| compound | space group | system | method | magnetization M [μB/atom] |
|---|---|---|---|---|
| Fe7Ga | I4/mmm | +1.5% biaxial strain in the (110) plane | r2SCAN+rVV10 | 2.24 |